Computed values

Task: estimate the r2SCAN result for RhCo$_4$Ni$_4$S$_8$ (F$\bar{4}$3m).
Answer: volumetric mass density 5.57 g/cm3, E$_{compound}$ − E$_{competing}$ phases 3 meV/atom, cohesion energy 4.41 eV per atom and DOS(E$_F$) 0.50 per eV per atom

Q: What does r2SCAN give for MoRuPdO$_6$ (P1)?
A: The volumetric mass density is 6.42 g/cm3, the E$_{compound}$ − E$_{competing}$ phases is 69 meV/atom, the cohesion energy is 5.05 eV per atom and the DOS(E$_F$) is 0.20 per eV per atom.

Q: What does r2SCAN+rVV10 give for IrO(O2)F (Immm)?
A: The cell volume per atom is 12 Å³ per atom.

Task: estimate the r2SCAN+rVV10 result for TaMoSe4 (P-1).
Answer: magnetic moment 0.0 μB/atom

Task: estimate the r2SCAN result for the (10$\bar{1}$2) AgNaF$_2$ surface (P6$_3$/mmc).
Answer: E$_{surf}$ 0.6 J/m2

Task: estimate the r2SCAN+DMFT at 600 K with a fixed double counting, paramagnetic result for Al$_4$RhFe$_3$ (P4/mmm) (double counting: fixed, bands: r2scan, kelvin: 600).
Answer: computed paramagnetic-phase band gap from dynamical mean-field theory 0.0 eV, max. long-lived local moment m$_z$ (DMFT, PM phase) 1.00 Bohr magnetons and largest equal-time local moment ⟨m_z²⟩^(1/2) from dynamical mean-field theory (DMFT) 1.85 Bohr magnetons

Q: What does r2SCAN give for MoTl$_2$Se$_4$ (I$\bar{4}$2m)?
A: The volumetric mass density is 5.73 g/cm3, the E$_{compound}$ − E$_{competing}$ phases is 59 meV/atom and the cohesion energy is 3.32 eV per atom.

Task: estimate the r2SCAN result for the (331) surface of Tl2Nb2O7 (Fd-3m).
Answer: E$_{surf}$ 0.6 J/m2

Q: What does r2SCAN+rVV10 give for Si$_2$Se$_3$ (P$\bar{1}$)?
A: The cell volume per atom is 29 Å³ per atom.

Q: What does r2SCAN+rVV10 give for IrTaO5 (P-1)?
A: The volumetric mass density is 9.43 g/cm3, the E$_{compound}$ − E$_{competing}$ phases is 121 meV/atom, the cohesion energy is 6.18 eV per atom and the DOS(E$_F$) is 0.17 per eV per atom.

Q: What does r2SCAN+U give for CoZnSr$_2$O$_4$ (P2$_1$/m)?
A: The magnetic moment is 0.0 μB/atom.

Task: estimate the SCAN result for Ga$_2$La$_4$SbP (Amm2).
Answer: volumetric mass density 5.76 g/cm3 and DOS(E$_F$) 0.53 per eV per atom

Q: What does r2SCAN give for CoErGe (P6$_3$mc)?
A: The compression modulus is 95 GPa.

Task: estimate the HSE06 result for NiAs-type VTe (P63/mmc).
Answer: average altermagnetic splitting ⟨ΔE⟩ from HSE06 0.116 eV

Q: What does r2SCAN give for In$_2$CuAsSe$_2$ (I$\bar{4}$m2)?
A: The magnetic moment is 0.0 μB/atom.

Q: What does r2SCAN give for Zn$_7$Mn$_2$Mg$_3$K$_3$SbP$_8$ (Cm)?
A: The compression modulus is 50 GPa.